Computed values

[r²SCAN+rVV10] 0.25 ML O(fcc)/Ir(111)-(2×2), surface O atom (bonded to 3 Ir, and to Ga of the adsorbate; 0.1 Å above the adsorbate-free surface's top heavy atom) beside intact adsorbed GaCl3, coverage 0.98 × 10¹⁴ cm⁻² (remark: at best metastable, as a reacted form is lower): shortest O–Ir bond = 2.10 angstrom, distance from O to its farthest bonded Ir neighbor = 2.15 angstrom, r(O_surf–Ga_ads) = 1.90 angstrom